Within PET-OMat-S+D3(BJ) (machine-learned potential), orthorhombic ordered Ge0.5Si0.5O2 (space group Cmmm) (-1% (001) biaxial strain) is found to have a volume per atom of 8.6 Å3/atom.